Simulation summary

monoclinic ordered Ge1.5SnSi0.5N4 [Pm] | PBEsol (remark: doubtful: the cell and its end members may not have kept one structure) | energy of mixing from Ge3Si3N8 and Ge3Sn3N8 in the P-6 structure 50.81 meV/atom